DFT results

When a pair made of a substitutional silicon impurity at the zirconium site and a substitutional silicon impurity at the zirconium site in m-ZrO₂ (charge +1, spin 1/2, about C1 symmetry, nucleus: O with 1 Si at 1.65 Å and 2 Zr at 2.18 to 2.72 Å, 2.13 Å from the atom with the most spin) is calculated with DD-PBE0 on HSE06 geometries, the ¹⁷O isotropic hyperfine coupling constant is -68.4 MHz, the anisotropic ¹⁷O hyperfine coupling constant b (A∥ = a + 2b) is -58.1 MHz, the oxygen-17 quadrupole coupling constant (QCC) is 5.21 MHz and the Voronoi spin population of the atom is 0.348 electrons.

We ran hybrid DFT (HSE06) on an interstitial rhodium atom in sapphire (Al₂O₃) (charge 0, spin 1/2, about C1 symmetry, nucleus: O with 4 Al at 1.91 to 2.06 Å and 1 Rh at 2.26 Å, 2.26 Å from the atom with the most spin) and found that its ¹⁷O isotropic hyperfine coupling constant is -58.3 MHz, its anisotropic ¹⁷O hyperfine coupling constant b (A∥ = a + 2b) is -9.09 MHz, its oxygen-17 quadrupole coupling constant (QCC) is 2.14 MHz, its EFG asymmetry parameter η is 0.61, its Voronoi spin population of the atom is 0.058 electrons and its s-projected spin magnetization within the atom's PAW sphere is 0.007 electrons.

When a substitutional tantalum impurity at the hafnium site in HfO₂ (space group Pca2₁, No. 29) (charge -1, spin 1, about C1 symmetry, nucleus: O with 2 Hf at 2.01 to 2.07 Å and 1 Ta at 2.18 Å, 2.18 Å from the atom with the most spin) is calculated with DD-PBE0 on HSE06 geometries (remark: the electron may be partly the host's own), the ¹⁷O isotropic hyperfine coupling constant is 0.68 MHz, the anisotropic ¹⁷O hyperfine coupling constant b (A∥ = a + 2b) is 1.40 MHz, the oxygen-17 quadrupole coupling constant (QCC) is 1.90 MHz and the Voronoi spin population of the atom is 0.070 electrons.